Computed values

compound; symmetry; system; method; remark; result
Cd₃SiO₅; P4/nmm; fluorine-on-oxygen substitution (FO), Wyck. 2c, x/a = 0.25, y/b = 0.25, z/c = 0.89; HSE; further charges may be stable; "transition level above valence band (+1/0) 2.50 eV; transition level below conduction band (+1/0) 0.02 eV"
α-Al₂O₃; -; yttrium–chlorine defect pair (YAl–ClO); r²SCAN; the host may rearrange around Cl_O–Y_Al(-1); transition level above valence band (+1/-1) 7.18 eV
Ba₂BN₂F; Pnma; vacant boron site (VB); HSE; -; "transition level above valence band (+3/+2) 0.02 eV; transition level below conduction band (+3/+2) 3.68 eV; transition level above valence band (+2/+1) 1.22 eV; transition level below conduction band (+2/+1) 2.47 eV; transition level above valence band (+1/0) 2.49 eV; transition level below conduction band (+1/0) 1.20 eV"
BaTi₂O₅; Pnma; hydrogen at an interstitial site (Hᵢ); HSE; -; "transition level above valence band (+1/0) 3.74 eV; transition level below conduction band (+1/0) 0.79 eV"
Li₇NbO₆; R3; hydrogen at an interstitial site (Hᵢ); r2SCAN with HSE06 band edges; "further charges may be stable; The perfect crystal gains by a distortion that a defect or a carrier set off in another calculation, so it is probably unstable at 0 K, and these numbers are for the undistorted form"; "transition level above valence band (+1/-1) 4.28 eV; transition level below conduction band (+1/-1) 1.08 eV"
chalcopyrite ZnSnN₂; -; nickel-on-tin substitution (NiSn); HSE; -; "transition level above valence band (0/-1) 0.45 eV; transition level below conduction band (0/-1) 0.73 eV"
stannite CuZn2GaSe4; I-42m; interstitial H; r2SCAN with HSE06 band edges; -; "transition level above valence band (+1/-1) 1.24 eV; transition level below conduction band (+1/-1) 0.56 eV"
Ag₃Cu₃P₂S₈; P1; vacant copper site (VCu), position 1a, x/a = 0.49, y/b = 0.86, z/c = 0.75; r2SCAN with HSE06 band edges; -; "transition level above valence band (0/-1) 0.13 eV; transition level below conduction band (0/-1) 2.20 eV"
beta-Ga2O3; C2/m; interstitial O; HSE; further charges may be stable; "transition level above valence band (+3/+2) 0.35 eV; transition level below conduction band (+3/+2) 3.86 eV; transition level above valence band (+2/+1) 0.43 eV; transition level below conduction band (+2/+1) 3.78 eV; transition level above valence band (+1/0) 1.22 eV; transition level below conduction band (+1/0) 2.99 eV"
Cs₂GeCl₆; Fm-3m; hydrogen at an interstitial site (Hᵢ); DD-RSH-CAM; -; "transition level above valence band (+1/0) 4.36 eV; transition level below conduction band (+1/0) 1.13 eV; transition level above valence band (0/-1) 4.60 eV; transition level below conduction band (0/-1) 0.89 eV"
BaSr₂O₃; P-3m1; vacant strontium site (VSr); r2SCAN with HSE06 band edges; further charges may be stable; "transition level above valence band (-1/-2) 1.27 eV; transition level below conduction band (-1/-2) 2.88 eV"
Sc₃GaO₆; R-3; vacant oxygen site (VO), Wyckoff position 18f (0.03, 0.21, 0.4); HSE; -; "transition level above valence band (+2/+1) 3.53 eV; transition level below conduction band (+2/+1) 2.73 eV; transition level above valence band (+1/0) 3.69 eV; transition level below conduction band (+1/0) 2.57 eV"
chalcopyrite BeSnAs2; I-42d; Sn on As's site; r2SCAN with HSE06 band edges; -; "transition level above valence band (+1/0) 0.06 eV; transition level below conduction band (+1/0) 1.27 eV; transition level above valence band (0/-1) 0.52 eV; transition level below conduction band (0/-1) 0.82 eV"
kyanite-type Al2GeO5; P-1; Sb on Ge's site, site 2i at 0.21 0.7 0.07; r2SCAN with HSE06 band edges; -; "transition level above valence band (+1/0) 3.92 eV; transition level below conduction band (+1/0) 2.12 eV; transition level above valence band (0/-1) 4.44 eV; transition level below conduction band (0/-1) 1.60 eV"
AuPS₄; P-1; holmium-on-gold substitution (HoAu), Wyckoff site 1h, x = 0.5, y = 0.5, z = 0.5; HSE; 4f levels left out; "transition level above valence band (+1/0) 0.07 eV; transition level below conduction band (+1/0) 1.80 eV; transition level above valence band (0/-1) 1.69 eV; transition level below conduction band (0/-1) 0.18 eV; transition level above valence band (-1/-2) 1.84 eV; transition level below conduction band (-1/-2) 0.02 eV"
ordered CuGa₀.₅Al₀.₅SeS; C2; magnesium-on-copper substitution (MgCu), position 2a, x/a = 0, y/b = 0, z/c = 0; HSE; further charges may be stable; "transition level above valence band (+1/-1) 2.14 eV; transition level below conduction band (+1/-1) 0.04 eV"